According to r2SCAN+rVV10 with HSE06 band edges, a 1T'-MoTe2(001)/CaGa2As2(11-20) stack (remark: this method failed a lab check: a barrier's change between two metals on one substrate) has a Φ_Bn of 0.960 eV and a Φ_Bp of -0.557 eV.

At the HSE06+SOC level, GaN/In0.1875Al0.3125Ga0.5N (substrate: GaN(10−10)) (remark: this method failed a lab check: barrier for holes) shows a band offset VBM(GaN) − VBM(In0.1875Al0.3125Ga0.5N) of 0.111 eV.